DFT results

Formula	Symmetry	System	Functional	WF [eV]	experimental value
LaNi2Ir3 intermetallic	P6/mmm	(11-20) surface, spin-unpolarized	GGA-PBEsol	4.28	-
actinium silicide (AcSi)	Cmcm	(021) surface	r2SCAN+rVV10	2.33	-
yttrium thorium carbide (YTh3C4)	R-3m	(01-15) surface	r²SCAN	2.73	-
scandium titanium tantalum carbide (Sc9Ti2Ta2C11)	P-1	(-122) surface	r²SCAN	3.92	-
hafnium tungsten boride (HfW2B4)	Immm	(112) surface	r²SCAN	4.45	-
L12 Ni3Pt	Pm-3m	(110) surface	r²SCAN	4.58	-
magnesium tungsten nitride (MgW2N4)	Pnnm	(110) surface	r²SCAN	5.62	-
Na	P4_2/mnm	(501) surface	r²SCAN	2.70	Na (Im-3m): work function 2.75 eV (very pure sample)
Na2Ca9Sn3O4	Cmmm	(010) surface	r2SCAN+rVV10	1.93	-
KPt3Ga2 intermetallic	P6/mmm	(10-10) surface	r²SCAN	2.86	-
iron molybdenum nitride (FeMoN2)	P6_3/mmc	(10-13) surface	r²SCAN	4.00	-
TaNb2B4	Immm	(121) surface	r²SCAN	4.33	-
Nb5Ge3B	Pnma	(021) surface	r²SCAN	4.25	-
NaYPt6Ag2B2	P6/mmm	(0001) surface	r²SCAN	3.50	-
rhodium iridium phosphide (RhIrP)	P4_2/mmc	(001) surface	r²SCAN	5.03	-
ScVRu2 intermetallic	P4/mmm	(111) surface	r²SCAN	4.14	-
VW4 intermetallic	I4/mmm	(110) surface	r²SCAN	4.82	-
tantalum phosphide (TaP)	P6_3/mmc	(20-21) surface	r²SCAN	4.24	-
molybdenum carbide (Mo2C)	Pnnm	(110) surface	r²SCAN	3.79	Mo2C (phase not stated): work function 4.74 eV
ScNiAl intermetallic	Pnma	(201) surface, spin-unpolarized	r²SCAN	3.77	-
Ti2Mo4CoAl	R-3m	(11-26) surface	r²SCAN	3.79	-
Ti2TaO2N	P-6m2	(11-20) surface	r²SCAN	3.85	-
Ti2IrBe intermetallic	Fm-3m	(111) surface	r²SCAN	3.72	-
LuRu2Si2	I4/mmm	(001) surface	r²SCAN	2.69	-
Sc2ZrWRu4 intermetallic	R-3m	(01-18) surface	r²SCAN	4.22	-
hafnium titanium molybdenum carbide (HfTi2Mo3C6)	P6_322	(11-20) surface	r²SCAN	3.81	-
yttrium tin antimonide (Y2SnSb)	R-3m	(10-14) surface	r²SCAN	4.25	-
Nb6PdAu intermetallic	Pm-3	(210) surface	r²SCAN	4.10	-
LuPa3N4	P4/nmm	(112) surface	GGA-PBEsol	2.51	-
barium niobium oxide (Ba2Nb4O7)	I4/mmm	(001) surface	r²SCAN	1.06	-
FeCuAl2 intermetallic	Fm-3m	(110) surface	r²SCAN	4.65	-
CsSc3Th2S6	P-3m1	(0001) surface	r²SCAN	1.89	-